Simulation summary

Si [Fd3̄m, No. 227], (111) cleavage through a layer of substitutional Pb on Si sites, 1.95 Pb atoms/nm² (1 per 4 primitive surface cells), charge-neutral supercell, cleaved between atomic layers 2.36 Å apart by r2SCAN+rVV10 on r2SCAN geometries (remark: not checked against measurements; may depend on the slab's thickness; less certain, as the guest may lift the face's reconstruction) -> change in the relaxed work of separation per Pb atom (its segregation energy from the crystal to the new surface, negative if it embrittles) -1.42 eV, relative change in the relaxed work of separation (from the pure crystal's) -13.5 %, relaxed work of separation (both faces together) 2.85 J/m²